First-principles data

Compound & Symmetry & Case & Theory & Remark & CBM effective mass [m_0] & observed \\
\hline
PbZnO2 & P4/nmm & - & LDA & - & 0.26 & - \\
monoclinic MgCdZn2O4 & Cm & biaxially strained by +1% in the (001) plane & PBE+D4 & - & 0.15 & - \\
trigonal Pd3P2S8 & P-3m1 & biaxially strained by -1% in the (0001) plane & PBE+D3(BJ) & - & 1.06 & - \\
cubic K8SeO3 & Pm-3m & - & WC & - & 0.36 & - \\
monoclinic Sn3PtSe8 & C2/m & - & r²SCAN & - & 0.36 & - \\
cubic KTaO3 & - & biaxially strained by +2.4% in the (111) plane & GGA-PBEsol & doubtful: the result may have an error that comes from the set-up or the analysis & 0.40 & unstrained KTaO3 (perovskite, Pm-3m): electron mass = 0.8 m_e (density-of-states, Seebeck coefficient) \\
Ca2In2O5 & Pmm2 & - & GGA-PBE & - & 0.28 & - \\
tetragonal SrPbTi2O6 & P4/mmm & uniaxial [001] strain of -1% & GGA-PBE & doubtful & 0.65 & - \\
monoclinic HgZn3Se4 & Cm & lattice parameters set to HgZn3S4 values & LDA & doubtful: the cells may differ in a second way, such as a distortion that only some of them made, so their differences needn't come from the stated change & 0.09 & - \\
orthorhombic GeSi2O6 & C222 & under uniaxial strain of +1% in the [100] direction, other dimensions fixed & GGA-PBEsol & - & 0.54 & - \\
trigonal InGa4YN6 & P3m1 & biaxially strained by -1.5% in the (0001) plane & GLLB-SC & - & 0.19 & - \\
monoclinic GeSi3O8 & C2/m & biaxially strained by +3% in the (100) plane, cell otherwise fixed & GGA-PBE & - & 0.34 & - \\